## trigonal VMoS2Se2 in P3m1
r2SCAN results
magnetic moment per atom: 0.2 μB/atom

## orthorhombic CoNi6Mn in Amm2
PBEsol results
magnetic moment per atom: 1.0 μB/atom

## tetragonal NiCo2Fe in P4/mmm
r2SCAN results
magnetic moment per atom: 1.8 μB/atom

## Heusler Co2MnSb in Fm-3m
PW91 results
magnetic moment per atom: 1.5 μB/atom